Compound  System  Method  Remark  EB(Hf 4f7/2) − EB(substrate Hf 4f7/2) [eV]  Hf 4f7/2 initial-state shift vs. the substrate line [eV]  Screening component of the substrate-referenced hafnium 4f7/2 binding-energy shift [eV]
bare m-HfO₂(1̄11) surface  Hf atom (bonded to 4 Cl, and to 2 O of the surface) of intact adsorbed HfCl4, surface coverage 0.76 nm⁻²  r2SCAN ΔSCF on r2SCAN+rVV10 geometries  its lab check passed, but had no case like this; partly dissociated, with a bond stretched by over 18%; less sure for a transition metal in a compound  0.75  0.73  0.02